DFT results

Calculations on an O atom (bonded to 1 In, 1 Ga and 1 Zn at 1.84 to 2.02 Å) in low-density a-InGaZnO4 (ρ = 5.24 g/cm³) (defect-free quenched configuration #8) with LAK on r2SCAN geometries (remark: such values missed their lab check; a learned potential made the glass) yield a NQCC C_Q for ¹⁷O of 4.87 MHz.